With r²SCAN, we obtain for substitutional Ag on the Ga site in beta-Ga2O3 (C2/m, No. 12) (on the Ga site with 6 O neighbours at a mean 2.00 Å, net spin 0 μB at charge +2 and 1 μB at charge +1) (remark: one charge would lose its carrier to a band; the host also self-traps holes; such energies were too low in their lab check) a vertical photoionization energy (hole release from charge +2) of 0.59 eV.